Calculated properties

Q: What does DFT-r2SCAN give for the (110) surface of La3InB (space group Pm-3m) (ending in half a plane of La over LaInB)?
A: The γ_surf is 0.79 J/m2.

Q: What does DFT-r2SCAN give for the (101) surface of Ba2MnZn2As2O2 (space group I4/mmm) (ending in half a plane of MnO over As)?
A: The γ_surf is 0.80 J/m2.